Computed values

At the transition-state theory on r2SCAN+rVV10 level, the reaction O-H* + MoO2Cl2 → O-MoO2Cl* + HCl at a full inhibitor layer of acetylacetone (enol) (bound by Hacac + OH* → C5H7O2* + H2O; 2.8 per nm²) on Co native oxide surface model: wurtzite CoO(0001), 5.7 OH/nm², all bridging (1.40 nm² cell, gas at 10 Pa) (remark: not checked against measurements; from a constrained structure, not a true saddle; the top may be a constrained point on the way into the layer; the true top may be higher; with estimated vibrations) shows a log10 of the net rate per site in s⁻¹, ignoring competing reactions (250 °C) of -4.3, a log10 of the net rate per site in s⁻¹, ignoring competing reactions (400 °C) of -0.6 and a log10 of the net rate per site in s⁻¹, ignoring competing reactions (550 °C) of 1.8. According to transition-state theory on optB88-vdW//r2SCAN+rVV10, RuO4 adsorbed on chlorinated m-HfO2(-111) (2.3 terminal Cl/nm², 6.9 bridging Cl/nm²) (1.31 nm² cell) (remark: not checked against measurements; includes the strain of a crowded layer) has a Arrhenius activation energy of molecular desorption (250 °C) of 0.28 eV, a log10 of the rate constant of molecular desorption in s⁻¹ (150 °C) of 11.6, a log10 of the rate constant of molecular desorption in s⁻¹ (250 °C) of 12.3, a log10 of the rate constant of molecular desorption in s⁻¹ (350 °C) of 12.7 and a log10 of the rate constant of molecular desorption in s⁻¹ (450 °C) of 13.0. At the transition-state theory on rev-vdW-DF2//r2SCAN+rVV10 level, the reaction 2 CH3SO3* → C2H6SO3* + SO3* at a full inhibitor layer of methanesulfonic acid (bound by MeSO3H → CH3SO3* + ½ H2; 5.4 per nm²) on bare Cu(111) (1.48 nm² cell) (remark: r2SCAN+rVV10 missed its lab check on layers' densities and losses; faster ways of decomposing weren't searched; other bonds change too; the product can fall back, so it assumes a further step that takes 1 s; the products may lie far above their lowest places; with estimated vibrations) shows a log10 of the net rate per site in s⁻¹, ignoring competing reactions (150 °C) of -9.8, a log10 of the net rate per site in s⁻¹, ignoring competing reactions (250 °C) of -7.9, a log10 of the net rate per site in s⁻¹, ignoring competing reactions (350 °C) of -6.7 and a log10 of the net rate per site in s⁻¹, ignoring competing reactions (450 °C) of -5.8. At the r2SCAN+rVV10 level, the reaction SiMe2(tBu)(NMe2) → C8H20NSi* + H* (by C-H scission; SiMe2(tBu)(NMe2) = (tert-butyl)(dimethylamino)dimethylsilane) on bare W(110) (1.13 nm² cell) (remark: not checked against measurements) shows a reaction energy (from the separated reactants to the adsorbed products, with the surface annealed) of -2.43 eV. According to r2SCAN+rVV10, the reaction [C6H5S]* + Ru(EtCp)2 → EtCp* + [C6H5S]Ru(EtCp)* (Ru(EtCp)2 = bis(ethylcyclopentadienyl)ruthenium) at a full inhibitor layer of benzenethiol (bound by PhSH → C6H5S* + ½ H2; 1.9 per nm²) on bare Ru(0001) surface (1.57 nm² cell) (remark: not checked against measurements; from a constrained structure, not a true saddle) has a transition-state energy (relative to the separated reactants) of 3.01 eV and an activation barrier (from the adsorbed state) of 3.81 eV. According to rev-vdW-DF2//r2SCAN+rVV10, the reaction Mo(CO)6 → Mo(CO)5* + CO* at a full inhibitor layer of ethanol (bound by EtOH → C2H5O* + ½ H2; 6.7 per nm²), less one molecule per cell, on bare TiN(100) (1.78 nm² cell) (remark: not checked against measurements; a product has no bond to the surface, and might desorb) has a reaction energy (from the separated reactants to the adsorbed products) of 0.69 eV. According to transition-state theory on r2SCAN+rVV10, the reaction O-H* + Cu(dmap)2 → O-Cu(dmap)* + Hdmap (Cu(dmap)2 = bis(1-dimethylamino-2-propoxo)copper) at a full inhibitor layer of (dimethylamino)trimethylsilane (bound by SiMe3(NMe2) + H* → SiC3H9* + C2H7N; 0.7 per nm²) on methylated amorphous SiO2 with 2.8 Si-CH3/nm² and 1.4 OH/nm² (model of SiOCH) (1.45 nm² cell, gas at 10 Pa) (remark: not checked against measurements; one patch of a glass that a learned potential made; the slab may have a lower form; with estimated vibrations) has a log10 of the rate constant of desorption of the gaseous product in s⁻¹ (250 °C) of 8.4 and a log10 of the reaction probability per collision (250 °C) of -7.0. According to optB88-vdW//r2SCAN+rVV10, bis(acetylacetonato)dioxomolybdenum adsorbed on a full inhibitor layer of aniline (bound by aniline + OH* → C6H6N* + H2O; 4.5 per nm²) on a-Al2O3 with a surface OH coverage of 7.2 per nm² (1.11 nm² cell) (remark: not checked against measurements; crowded by its periodic images; one patch of a glass that a learned potential made; the slab has a lower form) has a molecular adsorption energy (negative if bound) of -1.07 eV. At the r2SCAN+rVV10 level, the reaction Ru(C6H6)(chd·H)* + H2 → RuH(C6H6)* + chd·H2 on amorphous MoO3 with 4.1 OH per nm² (a model of molybdenum's native oxide), carrying the product of O-H* + Ru(C6H6)(chd) → O-Ru(C6H6)(chd·H)* (1.46 nm² cell) (remark: not checked against measurements; one patch of a glass that a learned potential made; the precursor's own reaction is doubtful) shows a reaction energy (from the separated reactants to the adsorbed products) of 1.15 eV, a reaction energy (from the separated reactants to the separated products) of 1.98 eV, a reaction energy (from the separated reactants to the separated products, with the surface annealed) of 1.51 eV and a desorption energy of the gaseous product of 0.83 eV. At the transition-state theory on optB88-vdW//r2SCAN+rVV10 level, the reaction Hf(NMe2)4 → Hf(NMe2)3* + NMe2* (Hf(NMe2)4 = tetrakis(dimethylamido)hafnium) at a full inhibitor layer of aniline (bound by aniline + OH* → C6H6N* + H2O; 4.9 per nm²), less one molecule per cell, on hydroxylated wz-ZnO(0001) slab with a bridging OH surface density of 5.6 nm⁻² (1.44 nm² cell, gas at 10 Pa) (remark: not checked against measurements; from a constrained structure, not a true saddle; the polar slab has an unscreened field; with estimated vibrations) shows a log10 of the rate constant of the reaction from the adsorbed state in s⁻¹ (250 °C) of -31.4. At the transition-state theory on rev-vdW-DF2//r2SCAN+rVV10 level, (tert-butyl)phosphine adsorbed on pristine Ge(100) with tilted dimers in a p(2×2) arrangement (1.28 nm² cell) (remark: this method missed its lab check on desorption) shows a Arrhenius activation energy of molecular desorption (250 °C) of 1.14 eV, a log10 of the rate constant of molecular desorption in s⁻¹ (150 °C) of 3.5, a log10 of the rate constant of molecular desorption in s⁻¹ (250 °C) of 6.2, a log10 of the rate constant of molecular desorption in s⁻¹ (350 °C) of 7.9 and a log10 of the rate constant of molecular desorption in s⁻¹ (450 °C) of 9.1.